Computed values

| crystal | space group | functional | mean electron effective mass [m_e] |
|---|---|---|---|
| Ba$_{4}$GaNbO$_{8}$ | P2$_{1}$/c | r²SCAN | 1.80 |
| Rb$_{2}$CrBrCl$_{3}$ | Aea2 | r2SCAN+U+rVV10 | 2.10 |
| RbTl$_{2}$ScBr$_{6}$ | R$\bar{3}$ | r2SCAN+rVV10 | 3.70 |
| RbCrF$_{6}$ | R$\bar{3}$ | r2SCAN+U | 13.00 |
| NaMg$_{3}$(HPO$_{4}$)$_{2}$(PO$_{4}$) | C2/c | r²SCAN | 0.48 |
| CrV$_{2}$O$_{7}$ | Pa$\bar{3}$ | r2SCAN+U | 2.50 |
| Ca$_{4}$SbAsI$_{2}$ | P2/m | r2SCAN+rVV10 | 0.47 |
| Ba$_{6}$ZrO$_{8}$ | Fm$\bar{3}$m | r²SCAN | 0.73 |
| GeF3 | Fm-3m | r²SCAN | 0.54 |
| TlNiPdF$_{5}$ | Imma | r2SCAN+U | 2.10 |
| BaGeO3 | P-62m | r²SCAN | 0.43 |
| AgGeO3 | Pmma | r2SCAN+rVV10 | 1.70 |